Computed values

Crystal  Case  Method  Remark  Result
reaction Al(MeCp)I* → AlI* + (MeCp)* on Al-terminated D023-ZrAl3(110)  -  rev-vdW-DF2  -  stretched Al-C bond length in the TS geometry (bond breaking) 2.51 Å; ν‡ (magnitude of the imaginary frequency, fixed slab) 9 cm^-1; net charge on the adsorbate at the saddle point (Bader partitioning) -0.91 e; ZPE correction to E_a,fwd -0.03 eV
the reaction Al(CH3)3* → Al(CH3)2* + CH3* on Al/Ir-terminated IrAl(110) precovered with 9.8 F per nm²  1.02 nm² cell  rev-vdW-DF2  the layer has a lower arrangement that the search missed; the surface itself rearranges; the layer rearranges into a higher form than its reference, and a lower one may exist; the search may have missed a lower arrangement of the layer; may include a further rebuilding of the surface; an earlier saddle may be higher  stretched Al-C bond length in the TS geometry (bond breaking) 3.25 Å; ν‡ (magnitude of the imaginary frequency, fixed slab) 305 cm^-1; net charge on the adsorbate at the saddle point (Bader partitioning) 1.17 e; ZPE correction to E_a,fwd -0.06 eV
the reaction Al(CH3CH(CH2)CH3)(dmap)* → Al(dmap)* + CH3CH(CH2)CH3* on Al-terminated Ni2Al3(10-11)  dmap: 1-dimethylamino-2-propoxide  rev-vdW-DF2  -  stretched Al-C bond length in the TS geometry (bond breaking) 2.44 Å; ν‡ (magnitude of the imaginary frequency, fixed slab) 132 cm^-1; net charge on the adsorbate at the saddle point (Bader partitioning) -0.85 e; ZPE correction to E_a,fwd -0.03 eV
Al(CH3)3(a) → Al(CH3)2(a) + CH3(a) on Al-terminated Al3Ti(110) with 3.6 adsorbed CH3CH(CH3)O per nm²  A = 1.4 nm²  rev-vdW-DF2  the saddle has no imaginary mode on a rigid slab; the layer rearranges into a higher form than its reference, and a lower one may exist  stretched Al-C bond length in the TS geometry (bond breaking) 2.10 Å; net charge on the adsorbate at the saddle point (Bader partitioning) -0.41 e; ZPE correction to E_a,fwd 0.04 eV
surface reaction CpAl(CH3CH(CH2)CH3)2(ads) → Al(CH3CH(CH2)CH3)2(ads) + Cp(ads) on Al/Ru-terminated RuAl(110)  -  rev-vdW-DF2  -  stretched Al-C bond length in the TS geometry (bond breaking) 2.77 Å; ν‡ (magnitude of the imaginary frequency, fixed slab) 127 cm^-1; net charge on the adsorbate at the saddle point (Bader partitioning) -0.04 e; ZPE correction to E_a,fwd 0.03 eV
AlH(CH3)I* dissociating to AlHI* + CH3* on Al/Cu-terminated θ-CuAl2 (101)  -  rev-vdW-DF2  -  stretched Al-C bond length in the TS geometry (bond breaking) 2.48 Å; ν‡ (magnitude of the imaginary frequency, fixed slab) 74 cm^-1; net charge on the adsorbate at the saddle point (Bader partitioning) -0.37 e; ZPE correction to E_a,fwd -0.03 eV
elementary step Al(CH3)Cl* + * → AlCl* + CH3* on Al-terminated NiAl(100)  -  rev-vdW-DF2  -  stretched Al-C bond length in the TS geometry (bond breaking) 3.27 Å; ν‡ (magnitude of the imaginary frequency, fixed slab) 61 cm^-1; net charge on the adsorbate at the saddle point (Bader partitioning) -0.95 e; ZPE correction to E_a,fwd -0.03 eV
AlH(CH3)2* → AlH(CH3)* + CH3* on Al/Sc-terminated Al3Sc(111) with 10.3 Sc/nm² preadsorbed  A = 1.16 nm²  rev-vdW-DF2  the program warned about an electronic state; further bonds break past the saddle  stretched Al-C bond length in the TS geometry (bond breaking) 2.61 Å; ν‡ (magnitude of the imaginary frequency, fixed slab) 153 cm^-1; net charge on the adsorbate at the saddle point (Bader partitioning) -1.93 e; ZPE correction to E_a,fwd -0.08 eV